[DFT (r2SCAN)] Mg3S2Se in Cc, neutral S vacancy (site 2 of 2), 48-atom cell, from the pure elements: formation energy = 4.83 eV
[r2SCAN+D3(BJ)] Hf2ZrTiS8 in P3m1, neutral S vacancy (site 1 of 8), 36-atom cell, from the pure elements: formation energy = 3.90 eV
[PET-OMat-S (machine-learned potential)] ordered PbS₀.₅Se₀.₅ in Pm, neutral Se-on-S antisite defect (Se_{S}) (site 1 of 3), 24-atom supercell, referenced to the pure elements: formation energy = -0.05 eV
[HSE06+D3(BJ)] Hf5S5Se3Te2 in Cm, neutral Se-on-Te antisite (site 1 of 2), 30-atom cell, from the pure elements (remark: doubtful: it includes the strain energy of another functional's geometry): formation energy = -0.80 eV
[DFT (r2SCAN)] TaCuGe2 in P4/nmm, neutral Ta vacancy, 32-atom cell, from the pure elements: formation energy = 1.69 eV
[optB88-vdW] Se₈TaTiZr₂ in C2/m, neutral vacancy on the Se sublattice (V_{Se}) (site 3 of 4), 24-atom supercell, referenced to the pure elements (remark: doubtful: it includes the strain energy of another functional's geometry): formation energy = 2.89 eV
[MS-B86bl] GaNbPt₆ in P4/mmm, neutral vacancy on the Ga sublattice (V_{Ga}), 32-atom supercell, referenced to the pure elements (remark: doubtful: it includes the strain energy of another functional's geometry): formation energy = 1.96 eV
[DFT-PBEsol] Ag₂AsMgS₄ in I4̄, neutral vacancy on the Mg sublattice (V_{Mg}), 32-atom supercell, referenced to the pure elements: formation energy = 2.51 eV
[DFT-PBEsol] Ge₃Ta₂Ti₃ in P6₃/mcm, neutral vacancy on the Ge sublattice (V_{Ge}), 32-atom supercell, referenced to the pure elements: formation energy = 3.84 eV
[DFT-PBEsol] CaCu2GaGe in Imm2, neutral Ge vacancy, 25-atom cell, from the pure elements: formation energy = 1.60 eV
[DFT (r2SCAN)] Pb₄S₂SeTe in R3̄m, neutral S-on-Se antisite defect (S_{Se}), 32-atom supercell, referenced to the pure elements: formation energy = 0.03 eV
[DFT-PBEsol] Sc4AsSbBi2 in P2/m, neutral Sc vacancy (next to 2 As, 3 Bi and 1 Sb), 32-atom cell, from the pure elements: formation energy = 3.41 eV
[DFT-PBEsol] Al₆AsSb₅ in Cm, neutral As-on-Sb antisite defect (As_{Sb}) (site 5 of 5), 48-atom supercell, referenced to the pure elements (remark: doubtful: it relaxed to a cell whose proportions differ from the given one's by over 8%): formation energy = -0.47 eV
[hybrid DFT (HSE06)] BHf₄N₃ in Pm3̄m, neutral vacancy on the N sublattice (V_{N}), 32-atom supercell, referenced to the pure elements (remark: doubtful: it includes the strain energy of another functional's geometry): formation energy = 3.57 eV
[MACE-MPA-0 (machine-learned potential)] AlAuNb in P6̄m2, neutral Au-on-Nb antisite defect (Au_{Nb}), 36-atom supercell, referenced to the pure elements: formation energy = 0.21 eV
[MS1] K₂Sb₂SeTe₃ in P1, neutral Se-on-Te antisite defect (Se_{Te}) (site 2 of 3), 32-atom supercell, referenced to the pure elements (remark: doubtful: it includes the strain energy of another functional's geometry): formation energy = -0.44 eV